Computed values

Crystal & Case & Functional & Remark & Quadrupole coupling C_Q of ⁷¹Ga [MHz] \\
\hline
amorphous InGaZnO4 (cooled at 270 K/ps) & Ga atom (bonded to 4 O; 3.08 Å from the defect) at interstitial H (charge -1; as a hydroxyl; nearest metals Zn at 2.5 Å, Ga at 2.8 Å, In at 2.9 Å, Zn at 3.0 Å and Ga at 3.1 Å) & HSE06 on r2SCAN geometries & such values missed their lab check; a learned potential made the glass; metals trap two of the electrons, and in HSE06 such forms are almost never as stable as charge +1; includes a lasting rearrangement of the glass & 17.2 \\